We ran DFT (r2SCAN) on Co substituting for Nb in ferroelectric lithium niobate (remark: this charge state isn't settled) and found that its nearest-neighbour distance d$_{NN}$ of Co (neighbour: O), charge +5 is 1.74 angstrom, its magnitude of the Co displacement from its lattice site for defect charge +5 is 0.74 angstrom, its nearest-neighbour distance d$_{NN}$ of Co (neighbour: O), charge +3 is 1.80 angstrom, its magnitude of the Co displacement from its lattice site for defect charge +3 is 0.59 angstrom, its nearest-neighbour distance d$_{NN}$ of Co (neighbour: O), charge +1 is 1.73 angstrom and its magnitude of the Co displacement from its lattice site for defect charge +1 is 0.03 angstrom.
We ran r2SCAN+rVV10//rev-vdW-DF2 on the reaction Rh(EtCp)(chd)* → Rh(EtCp)* + chd* on Rh(211) precovered with 7.9 NH per nm² (1.78 nm² cell, chd: 1,3-cyclohexadiene) (remark: the same calculation in rev-vdW-DF2 missed its lab check on clean surfaces' barriers; the slab's lower magnetic state isn't used; it binds differently on the clean surface) and found that its ΔE$_{TS}$ relative to the clean surface (gas-phase reference for both) is 3.45 eV.
We ran transition-state theory with Eckart tunneling on PBE0-D3(BJ)//ωB97X-D3(BJ) on the protonolysis reaction SiHCl$_{3}$(g) + PH$_{3}$(g) → PH$_{2}$SiHCl$_{2}$(g) + HCl(g) (remark: the same calculation in ωB97M-V missed its lab check on rates) and found that its log10 k at 100 °C (high-pressure limit, k in cm³ molecule⁻¹ s⁻¹) is -32.8, its log10 k at 200 °C (high-pressure limit, k in cm³ molecule⁻¹ s⁻¹) is -28.7, its log10 k at 300 °C (high-pressure limit, k in cm³ molecule⁻¹ s⁻¹) is -25.9 and its log10 k at 400 °C (high-pressure limit, k in cm³ molecule⁻¹ s⁻¹) is -23.9.
We ran r2SCAN ΔSCF on r2SCAN+rVV10 geometries on a C atom (bonded to 2 H and C, and to O of the surface) of intact adsorbed C2H4 on clean m-HfO$_{2}$(001) (surface coverage 0.95 nm⁻²) (remark: not checked against measurements; the surface is metastable, as it has a lower form; a bond of the surface opens) and found that its C 1s binding energy shift relative to C bonded to 2 H and C in gas-phase C$_{2}$H$_{4}$ is 0.59 eV, its C 1s chemical shift in the initial-state approximation, referenced to carbon bonded to 2 H and one C in the free C$_{2}$H$_{4}$ molecule is 2.03 eV and its ΔBE_final-state(C 1s) vs. C bonded to 2 H and C in C$_{2}$H$_{4}$(g) is -1.44 eV.
When Ca substituting for Ba in rhombohedral BTO (Δμ$_{i}$ = 0 for all elements, relative to the elemental phases) is calculated with r2SCAN with HSE06 band edges (remark: not checked against measurements), the formation energy with the Fermi level at midgap is 0.33 eV and the most stable charge state with the Fermi level at midgap is 0.00 e.
We ran harmonic transition-state theory on rev-vdW-DF2 on the reaction Sc(acac)3* → Sc(CH3C(O)CHC(CH2)O)(acac)2* + H* on Al/Sc-terminated Al3Sc(111) precovered with 6.9 H per nm² (2.03 nm² cell, acac: acetylacetonate) (remark: this method missed its lab check on clean surfaces' barriers; the search may have missed a lower arrangement of the layer; may be too fast, as any rise to the separated fragments isn't counted) and found that its base-10 logarithm of the forward reaction rate constant in s⁻¹ at 200 °C is 2.5, its base-10 logarithm of the forward reaction rate constant in s⁻¹ at 300 °C is 4.0 and its base-10 logarithm of the forward reaction rate constant in s⁻¹ at 400 °C is 5.1.
When an O atom (bonded to 2 In, 1 Ga and 1 Zn; 3.28 Å from the defect) at interstitial H (charge +1; as a hydroxyl; nearest metals In at 2.5 Å, In at 2.6 Å, In at 2.7 Å, Ga at 2.7 Å and Zn at 3.0 Å) in In-Ga-Zn oxide (amorphous, 5:1:6 metal atomic ratio) is calculated with DFT (r2SCAN) (remark: such values missed their lab check; a learned potential made the glass), the ¹⁷O quadrupolar coupling constant C_Q is -2.23 MHz and the EFG tensor asymmetry is 0.44.
When Ni on Ti's site in Ti2AlC (P63/mmc) is calculated with RPBE on r2SCAN geometries (remark: not checked against measurements), the Ni impurity formation energy, referenced to bulk Ni and bulk Ti is 2.39 eV.
When a pair made of Ga substituting for Al and an Al monovacancy in alpha-aluminum oxide (charge -2, spin 1/2, about C1 symmetry, nucleus: Al with 6 O at 1.83 to 2.00 Å, 2.0 Å from the atom with the most spin) is calculated with r2SCAN on HSE06 geometries (remark: the isotropic part lacks core polarization), the isotropic component of the aluminum-27 hyperfine interaction is -11.5 MHz and the b(²⁷Al) = (A$_{∥}$ − A$_{iso}$)/2 is 0.71 MHz.
We ran r2SCAN+rVV10 on a zero-bias junction of w-Ga$_{0.67}$Sc$_{0.33}$N(0001) with C-terminated TiC(111) on both sides (8 cation planes, ordered alloy with zigzag minority-cation chains, rock-salt TiC in-plane strained to the film, monodomain, layers counted from the interface that P points away from) (remark: not checked against measurements; the electrode is strained by up to 6.3%; an electrode reconstructed; an interface reacted) and found that its polar cation–anion off-centring along the film normal in cation layer 7 is 0.58 angstrom and its polar cation–anion off-centring along the film normal in cation layer 8 is 0.61 angstrom.
When solid In(py)Br3 (molecular crystal, orthorhombic, Pbca, Z = 8) is calculated with r2SCAN-D4//rev-vdW-DF2 (remark: the same calculation in rev-vdW-DF2 missed its lab check on differences between like compounds; melting and decomposition are ignored; this method overstates metal-organics' vapor pressures, on average over tenfold), the log₁₀(P$_{sat}$/Pa) at 100 °C is 0.9.
We ran harmonic transition-state theory on RPBE//rev-vdW-DF2 on the reaction SiH2I2* → SiHI2* + H* on Si-terminated NiSi2(111) precovered with 5.2 CH2CHCH2 per nm² (1.15 nm² cell) (remark: the layer has a lower arrangement that the search missed; the surface itself rearranges; the search may have missed a lower arrangement of the layer; the barrier may be too low, as DFT didn't follow the whole path) and found that its base-10 logarithm of the reaction probability per incident gas molecule at 300 °C, if not blocked by the layer is -19.8.
We ran RPBE//rev-vdW-DF2 on the reaction SiH$_{3}$CH$_{3}$* → CH$_{3}$* + SiH$_{3}$* on Ni/Si-terminated NiSi(111) precovered with 1.9 acac per nm² (1.54 nm² cell, acac: acetylacetonate) (remark: only an estimate, as no saddle converged) and found that its reverse activation barrier from the separately adsorbed products is 2.49 eV and its TS energy vs. gas-phase reactant is 2.01 eV.
When amorphous Y$_{2}$Si$_{2}$O$_{7}$ with one added Ni atom (net charge 0, mean of per-cell minimum-energy sites) is calculated with DFT (r2SCAN) (remark: this method missed its lab check; a learned potential made the glass), the nearest-neighbor distance of Ni is 1.88 angstrom.
We ran rev-vdW-DF2 on N(CH$_{3}$)$_{2}$ loss from surface-bound Al(N(CH$_{3}$)$_{2}$), with both fragments remaining adsorbed, on Al/Ru-terminated RuAl(110) and found that its Al-N separation at the saddle point for the dissociating bond is 2.34 angstrom, its TS imaginary mode frequency with a frozen slab (absolute value) is 196 cm⁻¹, its net Bader charge of the adsorbate at the transition state is 0.41 e and its zero-point energy contribution to the forward activation barrier is -0.04 eV.
When a freestanding (0001)-oriented film of wurtzite ZnO (P63mc, 6 cation layers thick) (2×2 in-plane cell, positive termination decorated with Cl⁻ and negative termination with H⁺, 1 of each per 36 Å²) is calculated with PBEsol on r2SCAN+rVV10 geometries (remark: not checked against measurements; unsure, as the film's gap is nearly or fully closed in r2SCAN+rVV10; includes the effect of the field from its faces' net charge), the slab energy in excess of the bulk crystal and free HCl at 0 K, divided by the total area of both surfaces is 0.724 J/m^2 and the E$_{rel}$ (refs. bulk P63mc WZ and free HCl, 0 K) is 136.1 meV per cation.
We ran r2SCAN on HSE06 geometries on a pair made of a substitutional Pt impurity and a substitutional Zn impurity in silicon (charge -1, spin 1/2, about Cs symmetry, nucleus: Si with 4 Si at 2.35 to 2.36 Å, 3.92 Å from the atom with the most spin, mean of 2 alike) (remark: sensitive to the k-mesh; rough, as it's sensitive to the k-mesh; the isotropic part lacks core polarization) and found that its ²⁹Si Fermi contact term is -26.7 MHz and its axial spin-dipolar term b of the ²⁹Si A-tensor (A∥ = a$_{iso}$ + 2b) is -3.73 MHz.
We ran optB86b-vdW on a bilayer of GaSe-type GaInSe2 (Se-Ga-In-Se from the bottom) on GaSe-type GaInSe2 (Se-In-Ga-Se from the bottom) in AbbA AbbA stacking (stacking written from the bottom layer up, anion sites capitalized) (remark: not checked against measurements; sensitive to the choice of valence shells) and found that its energy referenced to the AbbA BccB configuration is 84.45 meV per unit cell and its vertical distance between the nearest atomic planes of adjacent layers is 3.850 angstrom.
We ran r2SCAN+rVV10 on P42/nmc-phase Hf$_{0.5}$Zr$_{0.5}$O$_{2}$ whose cation sites are 6.25% Sc and whose anion sites are 3.12% H (0 GPa, Hf$_{15}$Zr$_{15}$Sc$_{2}$O$_{62}$H$_{2}$ quasirandom supercell, single configuration) and found that its mean net Bader charge of Sc is 2.12 e, its mean net Bader charge of Hf is 2.73 e, its mean net Bader charge of Zr is 2.69 e, its mean net Bader charge of O is -1.36 e and its mean net Bader charge of H is -0.62 e.
We ran r2SCAN+rVV10 on a ferroelectric Pca2_1 Hf$_{0.5}$Zr$_{0.5}$O$_{2}$(001) film sandwiched between Ti-terminated TiN(111) electrodes under short-circuit conditions (8 cation planes thick, ordered alloy, rock-salt TiN strained to fit the film, single domain, polarization counted from cubic fluorite, with Sn in place of all the outermost cations at its top interface, polarized away from the top interface, planes counted from the interface that the polarization points away from) (remark: not checked against measurements; an interface reacted; the film became distorted at an interface) and found that its polar cation–anion off-centring along the film normal in cation layer 2 is 0.07 angstrom, its polar cation–anion off-centring along the film normal in cation layer 3 is 0.16 angstrom, its polar cation–anion off-centring along the film normal in cation layer 4 is 0.16 angstrom, its polar cation–anion off-centring along the film normal in cation layer 5 is 0.16 angstrom, its polar cation–anion off-centring along the film normal in cation layer 6 is 0.17 angstrom and its polar cation–anion off-centring along the film normal in cation layer 7 is 0.10 angstrom.
We ran r2SCAN on HSE06 geometries on a pair made of Sn substituting for Ga and a Ga monovacancy in gallium nitride (charge 0, spin 1, about Cs symmetry, nucleus: Ga with 4 N at 1.92 to 1.96 Å, 1.92 Å from the atom with the most spin, mean of 2 alike) and found that its C$_{Q}$(⁶⁹Ga) is 11.2 MHz and its site spin magnetisation (Voronoi-cell integration) is -0.007 electrons.
We ran DFT (r2SCAN) on GB diffusion of H in the Σ5 (210)[001] symmetric tilt GB of fcc Ag (remark: this method missed its lab check) and found that its energy barrier for interstitial hydrogen migration parallel to [001] is 0.15 eV and its energy barrier for interstitial hydrogen migration parallel to [1$\bar{2}$0] is 0.17 eV.
We ran DFT (r2SCAN) on an In atom (bonded to 5 O and 1 H; to 6 O without the defect; 2.04 Å from the defect) at an O vacancy holding two H (charge +2; as one H on metal and a hydroxyl; the missing O was bonded to 1 In, 1 Ga and 1 Zn; nearest metals Ga at 2.0 Å, In at 2.2 Å, Zn at 2.2 Å, Ga at 3.2 Å and Ga at 3.8 Å) in In-Ga-Zn oxide (amorphous, 1:4:1 metal atomic ratio) (remark: such values missed their lab check, which had only other elements; a learned potential made the glass) and found that its ¹¹⁵In C_Q is -291 MHz and its EFG tensor asymmetry is 0.28.
We ran HSE06 on r2SCAN geometries on nitrogen on the tellurium sublattice at the Cd-core 30° Shockley partial dislocation in cadmium telluride (F$\bar{4}$3m, No. 216) (Burgers vector 1/6⟨112⟩, line along ⟨110⟩, glide plane (111), core structure: glide set, unreconstructed, one defect per 18.5 Å of line) (remark: the same calculation in r2SCAN missed its lab check in Si; includes the potential of a charged line, which depends on the cell) and found that its E$_{b}$ to the dislocation (E$_{b}$ > 0 attractive), E$_{F}$ − E$_{VBM}$ = 0.38 eV is 0.73 eV and its E$_{b}$ to the dislocation (E$_{b}$ > 0 attractive), E$_{F}$ − E$_{VBM}$ = 1.46 eV is 0.73 eV.
We ran hybrid DFT (HSE06) on H substituting for O (H_O) in amorphous In$_{2}$O$_{3}$ simulated with 150-atom cells (averaged over sites) (remark: a learned potential made the glass; not checked against measurements; only 5 of 12 sites gave a value; in r2SCAN it would probably ionise first at some sites) and found that its lowest activation energy for one-step transfer of H from metal to oxygen forming OH, charge +1 is 1.10 eV.
When the aqueous Si(SiH$_{3}$)$_{3}$-H + OH⁻ reaction (Si-H cleavage, Si cluster model) (1 further explicit water, etchant at 1 M, a competing associative pathway, the lowest found being a different one) is calculated with ωB97M-V/C-PCM//B3LYP-D4 (remark: this method missed its lab check; with so few waters the barrier may be far off), the effective activation Gibbs energy at 25 °C (maximum rise above the lowest preceding minimum, reactants included) is 46.6 kJ/mol.
We ran ωB97M-V/SMD//B3LYP-D4 with no outer waters on the aqueous conversion of [WOF3(OH)(H2O)]⁻ (distorted octahedral, doublet) to [WOF3(OH)]⁻ (trigonal bipyramidal, doublet) (water in the balanced reaction taken as liquid) (remark: not checked against measurements) and found that its standard-state Gibbs free energy change (25 °C) is 4.7 kJ/mol.
We ran RPBE on a lone Pd ad-atom on Mo(211) (remark: the same calculation in r2SCAN+rVV10 missed its lab check on barriers) and found that its E$_{a}$ for hopping along the fast-diffusion direction is 0.238 eV, its second-lowest directional hopping barrier for surface diffusion is 1.023 eV and its exchange-mechanism migration barrier of the adatom at the surface is 1.561 eV.
When one H2 molecule in vitreous La$_{2}$Si$_{2}$O$_{7}$ (at one cell's bottleneck, in a ring of 2 La, 3 Si and 5 O atoms, centred 0.85 Å from the nearest atom of the undisturbed glass, closest contact H to O 2.03 Å) is calculated with rev-vdW-DF2 on r2SCAN+rVV10 geometries (remark: not checked against measurements; a learned potential made the glass; bonds of the glass change), the permeation activation energy E$_{P}$ (maximum along the most favorable pathway through the glass, measured from the free gas) is 1.11 eV and the migration energy E$_{m}$ (deepest site to the peak of the lowest-barrier path across the glass) is 1.19 eV.
When a surface Pd atom (bonded to 9 Pd, and to Br of the adsorbate; level with the adsorbate-free surface's top heavy atom; one of 3 alike) beside reacted HBr (split into Br (on Pd) and H (on Pd)) on uncovered (111) face of palladium (surface coverage 0.95 nm⁻²) is calculated with r2SCAN on r2SCAN+rVV10 geometries (remark: other products may be lower), the Bader charge on Pd in the ground state is 0.04 e and the final-state partial charge on Pd from Bader analysis, including the charge of the core hole is 0.22 e.
When (100) cleavage with P replacing N atoms at the fracture plane in titanium nitride (Fm$\bar{3}$m, No. 225) (areal density of P 2.79 per nm² (1 every 4 planar primitive cells), neutral cell, cleaved between layers 2.12 Å apart with Ti and N outermost on each face, P on the surface after separation and relaxation) is calculated with DFT (r2SCAN), the WF (of the face with P) is 4.10 eV.
When Ir in place of one Si atom in the top plane of the Si-terminated hexagonal MoSi2(10-11) surface is calculated with BEEF-vdW on rescaled rev-vdW-DF2 geometries (remark: the same calculation in rev-vdW-DF2 missed its lab check on pure metals; metastable, as a structure with a displaced host atom lies lower), the Ir_Si defect formation energy with chemical potentials from solid Ir and solid Si is 1.22 eV and the energy change on moving the impurity to this site from an equivalent site 4.5 Å below the surface is -0.59 eV.